Q: What does r2SCAN+rVV10 give for a vacuum-separated ZrO$_2$ (100) slab containing 6 cation planes and constructed from the non-centrosymmetric orthorhombic structure (space group Pca2_1) (polar axis c, 1×2 cell, bare, doped with 1 La for Zr and 1 interstitial H per 51 Å² cell, dopants in the outermost cation layer) (remark: this method missed its lab check; the doped film is only metastable)?
A: The segregation energy from the film's middle (negative if favorable) is -2.454 eV per La.